Formula	Space group	Functional	Remark	Heat of formation [eV atom⁻¹]
Ba3B2Hf3O12	P-62m	DFT (r2SCAN)	doubtful: two programs disagree under PBEsol	-3.41